Calculated properties

| Formula | Space group | System | Functional | Formation energy [eV] |
|---|---|---|---|---|
| Cu2 Mg1 Sn1 Te4 | P$\bar{4}$2m | neutral Sn monovacancy, 32-atom cell, μ$_{i}$ = μ$_{i}$(pure element) | SevenNet-0 (machine-learned potential) | 2.12 |